Simulation summary

| Compound | Case | Functional | Remark | Result |
|---|---|---|---|---|
| NH3 on Al/Ni-terminated NiAl(110) | - | RPBE//rev-vdW-DF2 | the same calculation in rev-vdW-DF2 missed its lab check | ΔE_ads (negative for stable adsorption) -0.48 eV |
| tris(N,N'-diisopropylformamidinato)indium adsorbed on α-cristobalite SiO2(101) with 4.9 single silanols per nm² | molecularly adsorbed at 0.61 per nm² | HSE06-D3//r2SCAN+rVV10 | the same calculation in r2SCAN+rVV10 missed its lab check | binding energy to the surface (negative if bound) -1.12 eV |
| Pt(MeCp)Me3 adsorbed on hydroxylated α-Al2O3(0001), with 15.3 bridging OH per nm² | molecularly adsorbed at 0.73 per nm² | rev-vdW-DF2//r2SCAN+rVV10 | not checked against measurements | binding energy to the surface (negative if bound) -0.66 eV |
| N2H4 on the (111) surface of iridium precovered with 13.6 fluorine atoms per nm² | periodic surface cell of 1.03 square nanometres | RPBE//rev-vdW-DF2 | the same calculation in rev-vdW-DF2 missed its lab check on clean surfaces | ΔE_ads (negative for stable adsorption) -3.10 eV; change in adsorption energy relative to the clean surface (positive = weaker binding) -2.36 eV |
| Ti(N(CH3)2)4 adsorbed on Si-terminated C54-TiSi2(111) precovered with 8.8 Cl per nm² | periodic surface cell of 1.82 square nanometres | r2SCAN+rVV10//rev-vdW-DF2 | the same calculation in rev-vdW-DF2 missed its lab check on clean surfaces; the surface itself rearranges; an adsorbed state may be short-lived; only a state on top of the layer, and a chemisorbed one may have been missed; may include a further rebuilding of the surface | ΔE_ads (negative for stable adsorption) -0.71 eV |
| SiMe4 adsorbed on bare Ni(111) | molecularly adsorbed at 1.20 per nm² | rev-vdW-DF2 | the same calculation in r2SCAN+rVV10 missed its lab check | binding energy to the surface (negative if bound) -0.43 eV |
| RuCl4 on CsCl-type RuSi(110) terminated by both Ru and Si | - | rev-vdW-DF2 | this method missed its lab check | ΔE_ads (negative for stable adsorption) -4.35 eV; reaction energy of formation from solid ruthenium, gaseous HCl and gaseous H2 -2.43 eV |
| HfCl4/Au(111), clean surface | molecularly adsorbed at 0.86 per nm² | r2SCAN+rVV10 | this method missed its lab check; the real surface's reconstruction is left out | binding energy to the surface (negative if bound) -0.73 eV |
| NH2 precursor or reactant on a fluorinated monoclinic ZrO2(-111) surface with 18.0 fluorine atoms per nm² | molecularly adsorbed at 0.75 per nm² | ωB97M-V//r2SCAN+rVV10 | not checked against measurements; the surface is metastable, as it has a lower form | binding energy to the surface (negative if bound) -1.11 eV |
| pyridine adsorbed on amorphous HfO2 with 6.7 F per nm² | molecularly adsorbed at 0.84 per nm² | HSE06-D3//r2SCAN+rVV10 | not checked against measurements; one small patch, and a learned potential made the glass; the surface is metastable, as it has a lower form | binding energy to the surface (negative if bound) -1.79 eV |
| CH3CHCH2 adsorbed on Ru(10-15) | - | rev-vdW-DF2 | this method missed its lab check | ΔE_ads (negative for stable adsorption) -1.81 eV; formation energy w.r.t. CH4(g) + H2(g) 1.02 eV |
| atomic Br adsorbed on Mo(111) | - | RPBE//rev-vdW-DF2 | the same calculation in rev-vdW-DF2 missed its lab check | ΔE_ads (negative for stable adsorption) -3.54 eV; formation energy w.r.t. HBr(g) + H2(g) -1.95 eV |
| HCOOH on the 2×1 reconstructed Si(100) surface terminated by one Cl per dimer atom | molecularly adsorbed at 0.85 per nm² | HSE06-D3//r2SCAN+rVV10 | not checked against measurements; at best metastable, as a reacted form is lower in r2SCAN+rVV10 | binding energy to the surface (negative if bound) -0.20 eV |
| CoCp(CO)2 adsorbed on hydroxylated hexagonal La2O3(0001), with 10.0 OH per nm² | coverage 0.83 per nm², intact | rev-vdW-DF2//r2SCAN+rVV10 | not checked against measurements; one of several forms of this termination; the surface is metastable, as it has a lower form; a bond of the surface opens | binding energy to the surface (negative if bound) -1.09 eV |
| phenol adsorbed on hydroxylated anatase TiO2(001), with 4.7 terminal OH per nm² | molecularly adsorbed at 0.78 per nm² | ωB97M-V//r2SCAN+rVV10 | not checked against measurements; the real surface's reconstruction is left out | binding energy to the surface (negative if bound) -0.96 eV |
| MgCp2 adsorbed on bare Rh(111) | molecularly adsorbed at 1.01 per nm² | rev-vdW-DF2 | the same calculation in r2SCAN+rVV10 missed its lab check; partly dissociated, with a bond stretched by over 18%; at best metastable, as a reacted form is lower in r2SCAN+rVV10 | binding energy to the surface (negative if bound) -2.37 eV |